Formula & Space group & Functional & Remark & Total energy relative to the CaF₂-type structure [meV/atom] \\
\hline
HfO2 & P42/nmc & PW91 & doubtful: it includes the strain energy of another functional's geometry & -36.25 \\
m-ZrO2 & - & LDA & doubtful: it includes the strain energy of another functional's geometry & -30.52 \\